DFT results

La2NiCuO6 (R-3), (11-20) surface, 5.4 Å film by r2SCAN => net magnetization 0.12 μ_B/atom
La3MnGaS7 (P63) by r2SCAN (remark: not the ground state) => net magnetization 0.42 μ_B/atom
Ca6VS8 (Fm-3m) by HSE06 => net magnetization 0.07 μ_B/atom
Fe2Co3, (0001)-oriented film, approximately 10 Å thick, {111} in cubic notation by HISS (remark: not the ground state) => net magnetization 2.25 μ_B/atom
Co3PtNi2 (11-20) surface (P3m1), 7.7-Å-thick slab by r2SCAN => net magnetization 1.27 μ_B/atom
MgMnAu2 (110) surface (P4/mmm), 4.5-Å-thick slab by PBEsol => net magnetization 1.11 μ_B/atom
CdCo2F6 (10-10) surface (P-31m), 13.4-Å-thick slab by r2SCAN (remark: doubtful: the cell isn't fully relaxed) => net magnetization 0.67 μ_B/atom
MnAuCuAl (F-43m) by PBEsol+SOC => net magnetization 0.91 μ_B/atom